We ran r²SCAN shifted to the HSE06 gap on ScAuAs2O7 (C2) and found that its energy at which direct absorption first reaches 1 per micrometre is 3.79 eV, its theoretical E_onset − E_g is 0.58 eV, its energy at which direct absorption first reaches 10 per micrometre is 4.69 eV, its direct optical absorption coefficient α at λ = 589 nm is 0.00 per μm and its ideal solar cell efficiency for a 0.5 μm thick absorber with direct absorption only is 0.3 %.